PBE+D3(BJ) predicts that BiNbC<sub>2</sub> [P6<sub>3</sub>mc] (pressure: 2 GPa) has a volume strain ε<sub>V</sub> of -3.387 %. MACE-MPA-0 (machine-learned potential) gives CoIrGeSi [Pmn21] a bulk modulus of 173 GPa. LDA gives Ge2Bi2Te5 [Cm] (+0.8% biaxial strain in the (001) plane) a strain energy E<sub>s</sub> of 1.182 meV atom⁻¹ and an average in-plane stress (tensile positive) of 0.761 GPa. PBEsol gives CsKMgSe2 [P-4m2] (on the lattice of CsKMgTe2) a lowest ω<sub>opt</sub>(Γ) (< 0 if imaginary) of -76.81 cm-1.